DFT results

Formula & Case & Method & Remark & Result \\
\hline
clean Si(001)-2×1 (4-dimer supercell) & neutral Sn atom on Si's site, 1.18 nm² cell & r2SCAN+rVV10 & this method missed its lab check & energy change on moving the atom from the ninth layer to the top layer -0.98 eV; segregation energy from layer 9 to layer 2, negative if favorable -0.29 eV; ΔE(9→3) between dimer rows, negative when favorable -0.33 eV; E$_{seg}$, 9th → 3rd layer, under a dimer row (negative if favorable) -0.13 eV; E$_{seg}$(9→4), inter-row site, negative = favourable -0.23 eV; E(layer 4, under a dimer row) − E(layer 9) 0.14 eV \\
biaxially strained H-covered Si(001)-(2×1), ε = −3.0% & neutral Ge atom on Si's site, 2.22 nm² cell & RPBE//r2SCAN+rVV10 & r2SCAN+rVV10 missed its lab check & energy change on moving the atom from the ninth layer to the top layer 0.05 eV; segregation energy from layer 9 to layer 2, negative if favorable -0.02 eV; ΔE(9→3) between dimer rows, negative when favorable -0.03 eV; E$_{seg}$, 9th → 3rd layer, under a dimer row (negative if favorable) 0.02 eV; E$_{seg}$(9→4), inter-row site, negative = favourable -0.04 eV; E(layer 4, under a dimer row) − E(layer 9) 0.04 eV \\
bare silicon (001) wafer surface, 2×1 reconstructed & neutral Pb atom on Si's site, 2.36 nm² cell & RPBE//r2SCAN+rVV10 & r2SCAN+rVV10 missed its lab check & energy change on moving the atom from the ninth layer to the top layer -1.92 eV; segregation energy from layer 9 to layer 2, negative if favorable -0.61 eV; ΔE(9→3) between dimer rows, negative when favorable -0.44 eV; E$_{seg}$, 9th → 3rd layer, under a dimer row (negative if favorable) -0.26 eV; E$_{seg}$(9→4), inter-row site, negative = favourable -0.33 eV; E(layer 4, under a dimer row) − E(layer 9) 0.03 eV \\
(2×1) phase of Cl-covered Si(001) & neutral S atom on Si's site, 2.36 nm² cell & HSE06-D3(BJ)//r2SCAN+rVV10 & r2SCAN+rVV10 missed its lab check; includes a rearrangement of the surface; other bonds change too & energy change on moving the atom from the ninth layer to the top layer -1.57 eV \\
H-covered Si(001)-2×1, strained by −3.0% in its plane & neutral C atom on Si's site, 2.22 nm² cell & RPBE//r2SCAN+rVV10 & r2SCAN+rVV10 missed its lab check & energy change on moving the atom from the ninth layer to the top layer -0.77 eV; segregation energy from layer 9 to layer 2, negative if favorable -0.54 eV; ΔE(9→3) between dimer rows, negative when favorable 0.28 eV; E$_{seg}$, 9th → 3rd layer, under a dimer row (negative if favorable) -0.53 eV; E$_{seg}$(9→4), inter-row site, negative = favourable 0.21 eV; E(layer 4, under a dimer row) − E(layer 9) -0.40 eV \\
(2×1) phase of H-covered Si(001) & neutral P atom on Si's site, 2.36 nm² cell & r2SCAN+rVV10 & this method missed its lab check & energy change on moving the atom from the ninth layer to the top layer 0.16 eV; segregation energy from layer 9 to layer 2, negative if favorable -0.02 eV; ΔE(9→3) between dimer rows, negative when favorable 0.25 eV; E$_{seg}$, 9th → 3rd layer, under a dimer row (negative if favorable) -0.15 eV; E$_{seg}$(9→4), inter-row site, negative = favourable 0.16 eV; E(layer 4, under a dimer row) − E(layer 9) -0.09 eV \\
(2×1) phase of Br-covered Si(001) & neutral As atom on Si's site, 2.36 nm² cell & r2SCAN+rVV10 & this method missed its lab check & energy change on moving the atom from the ninth layer to the top layer 0.53 eV; segregation energy from layer 9 to layer 2, negative if favorable -0.06 eV; ΔE(9→3) between dimer rows, negative when favorable 0.11 eV; E$_{seg}$, 9th → 3rd layer, under a dimer row (negative if favorable) -0.07 eV; E$_{seg}$(9→4), inter-row site, negative = favourable 0.04 eV; E(layer 4, under a dimer row) − E(layer 9) -0.04 eV \\
(2×1) phase of Cl-covered Ge(001) & neutral As atom on Ge's site, 1.28 nm² cell & r2SCAN+rVV10 & this method missed its lab check & energy change on moving the atom from the ninth layer to the top layer 0.35 eV; segregation energy from layer 9 to layer 2, negative if favorable -0.22 eV; ΔE(9→3) between dimer rows, negative when favorable 0.00 eV; E$_{seg}$, 9th → 3rd layer, under a dimer row (negative if favorable) -0.15 eV; E$_{seg}$(9→4), inter-row site, negative = favourable -0.04 eV; E(layer 4, under a dimer row) − E(layer 9) -0.09 eV \\
clean Ge(001)-2×1 & neutral Ga atom on Ge's site, 1.28 nm² cell & rev-vdW-DF2//r2SCAN+rVV10 & r2SCAN+rVV10 missed its lab check; may include the trapping of the dopant's carrier & energy change on moving the atom from the ninth layer to the top layer -0.29 eV; segregation energy from layer 9 to layer 2, negative if favorable 0.38 eV; ΔE(9→3) between dimer rows, negative when favorable -0.09 eV; E$_{seg}$, 9th → 3rd layer, under a dimer row (negative if favorable) 0.00 eV; E$_{seg}$(9→4), inter-row site, negative = favourable -0.04 eV; E(layer 4, under a dimer row) − E(layer 9) 0.04 eV \\
clean Si(001)-2×1, strained by +1.5% in its plane & neutral Sb atom on Si's site, 2.44 nm² cell & rev-vdW-DF2//r2SCAN+rVV10 & r2SCAN+rVV10 missed its lab check & energy change on moving the atom from the ninth layer to the top layer -1.48 eV; segregation energy from layer 9 to layer 2, negative if favorable -0.46 eV; ΔE(9→3) between dimer rows, negative when favorable -0.35 eV; E$_{seg}$, 9th → 3rd layer, under a dimer row (negative if favorable) -0.13 eV; E$_{seg}$(9→4), inter-row site, negative = favourable -0.30 eV; E(layer 4, under a dimer row) − E(layer 9) -0.22 eV \\